DFT results

At the N12 level, the Ga<sub>In</sub> defect (next to 1 In and 3 Te) in In<sub>2</sub>SeTe (space group P-6m2) (1 out of 16) (remark: doubtful: it includes the strain energy of another functional's geometry) shows a substitution energy E<sub>sub</sub> of -0.2 eV.
At the PET-OMAD-S (machine-learned potential) level, an AuBaGa<sub>2</sub>Mg(100) slab (space group Imm2) (8.9 Å thick film) shows an E<sub>surf</sub> of 0.8 J m-2.
At the PBEsol+DMFT level, the Cr<sub>Mo</sub> defect in beta-Mn-type Al<sub>2</sub>CMo<sub>3</sub> (1 out of 12) shows a highest long-lived on-site d-electron moment in the paramagnetic (PM) phase of 1.354 μB and a largest instantaneous d-shell moment m<sub>inst</sub> of 2.342 μB.
According to DFT-HSE06, a (10-11) slab of Co<sub>5</sub>Te<sub>6</sub> (≈11 Å thick, Te → S substitution at the outermost Te sites) has a density of electronic states g(E) within roughly 0.2 eV on either side of the Fermi level of 0.312 states/eV per atom.
At the DFT-r2SCAN level, BiCu<sub>2</sub>O<sub>4</sub> (space group C2/c) shows a unit-cell edge length a of 8.171 Å, a cell length b of 9.696 Å and a unit cell dimension c of 5.778 Å.
According to HISS, the (010) surface of TlFeBr3 (space group Pnma) (3.8 Å film) (remark: doubtful: it includes the strain energy of another functional's geometry) has an E<sub>surf</sub> of 0.1 J m-2.
At the TASK level, GeO<sub>4</sub>Zn<sub>2</sub> (space group I-42d) shows a calculated energy band gap of 3.6 eV. As measured, GeO4Zn2 (R-3) has a band gap of 4.68 eV.
According to DFT-r2SCAN, a neutral Al vacancy (site 4 of 5) in InAl5N5As (space group P3m1) (36-atom cell) has a density of electronic states g(E) within roughly 0.4 eV on either side of the Fermi level of 0.072 states/eV per atom.